{"compound": "PI3", "space_group": "P63", "experiment": "density 4.18 g/cm³ (hexagonal, X-ray density)", "method": "DFT-r2SCAN", "theoretical density [g/cm³]": 3.91, "energy above the convex hull of competing phases [meV/atom]": 13, "cohesive energy (E_coh) [eV/atom]": 1.87}